Computed values

* monoclinic Ti7Mn2 (C2/m, No. 12): DFT-PBEsol V/N 14.9 A^3/atom
* rhombohedral InGaMgO4 (R3m, No. 160), under biaxial strain of +1.6% in the (0001) plane: DFT-PBEsol V/N 11.9 A^3/atom
* orthorhombic CuInTe2 (Pmn21, No. 31): HISS computed smallest direct gap 0.757 eV; vs measured: CuInTe2 (I-42d): band gap 0.96 eV (approximate)
* monoclinic RbCuAg2Se2 (C2/m, No. 12): DFT-r2SCAN effective mass of electrons 0.42 m0
* monoclinic AuAsTe (C2/c, No. 15): PET-OMAD-S (machine-learned potential) (remark: doubtful: it relaxed to a cell whose proportions differ from the given one's by over 8%) VRH shear modulus G 22.05 GPa, E_VRH 55.94 GPa, Poisson's ratio (Voigt–Reuss–Hill average) 0.269, polycrystalline longitudinal elastic wave velocity vl 2.738 km s⁻¹, shear sound speed (polycrystalline) 1.540 km s⁻¹, elastic-constant Debye temperature TD 177.4 K
* monoclinic TiPtTe4 (P2/m, No. 10): r2SCAN+D3(BJ) V/N 26.8 A^3/atom
* rhombohedral Cu4Co8Sn3Si (R-3m, No. 166), pressurized to 2 GPa: DFT-PBEsol magnetic moment per atom 0.02 Bohr magnetons per atom
* Nb3MoN3 (Immm): DFT-HSE06 (remark: doubtful: it includes the strain energy of another functional's geometry) enthalpy of formation -0.92 eV atom⁻¹
* orthorhombic-I HfO2 (Pbca), +3% shear strain between [001] and [010]: PET-OMAD-S (machine-learned potential) strain-induced change in total energy 4.084 meV atom⁻¹, shearing stress 3.995 GPa
* triclinic AgHg2AlSe2S2 (P1, No. 1): DFT-r2SCAN theoretical density 6.239 g/cm3, avg. NN distance rNN 2.412 angstrom, unit-cell edge length a 7.051 angstrom, unit-cell edge length b 7.092 angstrom, unit cell dimension c 8.425 angstrom, ⟨d⟩ from the Al site to its 4 NNs 2.332 angstrom
* trigonal Ni2Ag2In5Bi (P3m1, No. 156), pressurized to 2 GPa: rSCAN computed energy gap 0.00 eV
* tetragonal Ba4Hf3S10 (I4/mmm, No. 139), applied [100]–[001] shear of +1.2%: DFT-PBEsol computed smallest direct gap 0.886 eV
* orthorhombic ordered TiS0.5Se1.5 (Pmm2, No. 25): DFT (LDA) DOS within ~0.4 eV of EF 0.595 states/eV per atom
* triclinic C7H7FN2S (P-1, No. 2), pressurized to 2 GPa: PBEsol+D3(BJ) computed energy gap 3.05 eV
* orthorhombic CsScSe2 (Immm, No. 71), pressurized to 8 GPa: DFT-PBEsol median energy of optical excitations 4.831 eV
* tetragonal KV2S2O (P4/mmm, No. 123), under biaxial strain of +0.8% in the (001) plane: HSE03 magnetic moment per atom 0.00 Bohr magnetons per atom
* A15 Nb3Si, under biaxial strain of -1.2% in the (111) plane: DFT-r2SCAN reflectance R at λ = 589 nm 57.14 %, real refractive index (589 nm) 3.760, k (589 nm) 3.526, real refractive index (193 nm) 1.893, k (193 nm) 2.394
* BaSr4Mg (Amm2): PET-OMat-S (machine-learned potential) V/N 49.9 A^3/atom
* cubic SnTiF6 (Fm-3m, No. 225): B3LYP computed energy gap 4.08 eV
* monoclinic Na2US3 (C2/m, No. 12): PBEsol+U largest atomic spin magnetic moment 2.186 μB
* tetragonal Pt2CoRu5Al8 (I4/mmm, No. 139), under biaxial strain of +2% in the (100) plane: DFT-r2SCAN V/N 13.6 A^3/atom
* MnCo4Ge6 (I-42m): vdW-DF-cx (remark: doubtful: it includes the strain energy of another functional's geometry) enthalpy of formation -0.19 eV atom⁻¹
* Kr (Fm-3m): rVV10 V/N 42.2 A^3/atom
* InAl2As3 (Cm), Imm2 order: DFT-HSE06 V/N 24.5 A^3/atom
* triclinic C14H12N2Se4 (P-1, No. 2): rVV10 V/N 11.1 A^3/atom
* tetragonal YZnIn2 (P4/nmm, No. 129): PET-OMAD-S (machine-learned potential) (remark: without LO-TO splitting) highest optical phonon frequency at Γ 185 cm-1
* Ti2W2Cu3 (P3m1): HISS DOS within ~0.2 eV of EF 0.494 states/eV per atom
* rhombohedral ScCuOSe (R-3m, No. 166): DFT-HSE06 computed smallest direct gap 1.976 eV
* VPtGa (Cmcm), -3% uniaxial strain along [010]: DFT-r2SCAN computed energy gap 0.00 eV
* hexagonal NbB2, applied [11-20]–[0001] shear of +3%: DFT-PBEsol reflectance R at λ = 589 nm 67.99 %, real refractive index (589 nm) 2.020, k (589 nm) 4.015, real refractive index (193 nm) 2.458, k (193 nm) 2.058
* VTe2 (Pa-3): AM05+SOC magnetic moment per atom 1.00 Bohr magnetons per atom
* monoclinic C4H7BrINS2 (Cc, No. 9): PET-MAD-S 1.6 (machine-learned potential) enthalpy of formation -0.15 eV atom⁻¹